Calculated properties

r²SCAN run on zincblende GaP, H_{i}-Cd_{Ga}, charge 0 (remark: such values missed their lab check, which had only other elements; one k-point can split like atoms by about 0.3 eV) finished: defect-induced change in the 2p binding energy of one phosphorus atom 2.4 Å from the center of the defect (initial-state model, relative to the perfect crystal) = 0.41 eV, ΔEB(P 2p) relative to the perfect crystal (initial state, mean of 3 atoms 2.7 Å from the defect centre) = -0.33 eV, ΔEB(Ga 2p) relative to the perfect crystal (initial state, mean of 3 atoms 3.7 Å from the defect centre) = 0.07 eV, ΔEB(Ga 2p) relative to the perfect crystal (initial state, mean of 5 atoms 3.9 Å from the defect centre) = -0.08 eV, ΔEB(Ga 2p) relative to the perfect crystal (initial state, mean of 3 atoms 4.2 Å from the defect centre) = -0.07 eV